DFT results

Stillinger-Weber (force field) run on ZnCd3Se3Te (Cm), uniaxially strained by +1.5% along [100] finished: energy difference ΔE with respect to the unstrained lattice = 1.424 meV per atom, uniaxial stress (+ tensile, − compressive) = 1.105 GPa
vdW-DF3-opt1 run on CoVGe (P63/mmc), (0001) plane strained biaxially by -2.4% finished: energy difference ΔE with respect to the unstrained lattice = 19.69 meV per atom, average in-plane stress (σxx + σyy)/2 (tensile > 0) = -10.81 GPa
DFT-PBEsol run on GaAlPSb (Pmm2), +3% biaxial strain in the (010) plane, other dimensions held finished: energy difference ΔE with respect to the unstrained lattice = 19.80 meV per atom, average in-plane stress (σxx + σyy)/2 (tensile > 0) = 4.141 GPa
DFT (r2SCAN) run on Ga3InPSb3 (P3m1), uniaxially strained by +1% along [0001] finished: energy difference ΔE with respect to the unstrained lattice = 0.998 meV per atom, uniaxial stress (+ tensile, − compressive) = 1.139 GPa
MACE-MPA-0 (machine-learned potential) run on Mg3HgS4 (P-43m), +1% biaxial strain in the (110) plane finished: energy difference ΔE with respect to the unstrained lattice = 1.353 meV per atom, average in-plane stress (σxx + σyy)/2 (tensile > 0) = 0.897 GPa
DFT (r2SCAN) run on Hg4MgSe4Te (I-4m2), +3.6% biaxial strain in (001), no Poisson relaxation finished: energy difference ΔE with respect to the unstrained lattice = 22.80 meV per atom, average in-plane stress (σxx + σyy)/2 (tensile > 0) = 3.123 GPa
Stillinger-Weber (force field) run on Cd4SSe2Te (R3m), (10-10) plane strained biaxially by -2% finished: energy difference ΔE with respect to the unstrained lattice = 7.404 meV per atom, average in-plane stress (σxx + σyy)/2 (tensile > 0) = -2.132 GPa
DFT-PBEsol run on Al4P3Sb (Amm2), uniaxially strained by -1.2% along [100] finished: energy difference ΔE with respect to the unstrained lattice = 1.143 meV per atom, uniaxial stress (+ tensile, − compressive) = -1.334 GPa